- Bi2InAuCuAg in Pm, monoclinic, 2 + 2 superlattice: GGA-PBEsol density of states within about 0.4 eV of the Fermi level 0.377 states/eV per atom
- Pt6AlGa in R-3m, 2 + 2 superlattice: r²SCAN density 17.72 g/cm³, mean distance to the nearest neighbour 2.742 Å, lattice constant a 5.518 Å, lattice constant c 27.02 Å, mean distance from Al to its 12 nearest neighbours 2.750 Å, mean distance from Ga to its 12 nearest neighbours 2.767 Å
- Fe3CuSb4Te4 in Pm: SevenNet-0 (machine-learned potential) (remark: not the ground state; doubtful: it relaxed to a cell whose proportions differ from the given one's by over 8%) energy of formation 0.13 eV/atom
- CoHf2Sb in P21/m, monoclinic: r2SCAN+rVV10 volume 19.0 Å³/atom
- In4Bi in P-3m1: vdW-DF3-opt2 calculated band gap 0.00 eV
- Co2PdMoGe2 in P4mm, tetragonal: GGA-PBEsol (remark: doubtful: the average over energy may be far from the value at the Fermi level itself, and can even change the other way) density of states within about 0.4 eV of the Fermi level 1.050 states/eV per atom
- Mo5Nb in C2/m, monoclinic: PET-OMat-S (machine-learned potential) energy of formation -0.05 eV/atom
- L12 Ni3Mn in Pm-3m, cubic: RPA@PBEsol (remark: doubtful: it includes the strain energy of another functional's geometry) energy of formation -0.10 eV/atom
- AgPtB in P-3m1, 4 + 4 superlattice: GGA-PBEsol density of states within about 0.4 eV of the Fermi level 0.388 states/eV per atom
- CaMnSbH in P4/nmm: LDA (remark: not the ground state) net moment 0.49 μB/atom
- Al2CuRuCo in P4mm, tetragonal, 1 + 1 superlattice: GGA-PBEsol energy of formation -0.35 eV/atom
- TaOF2 in P4/mmm, tetragonal: SCAN+rVV10 (remark: doubtful: it includes the strain energy of another functional's geometry) energy of formation -2.93 eV/atom